First-principles data

PBEsol0 predicts that AlGaSSe2 in P4_3 has a calculated electronic band gap of 3.79 eV.
CAM-B3LYP predicts that Sr2BiI in R-3m has a calculated electronic band gap of 4.11 eV.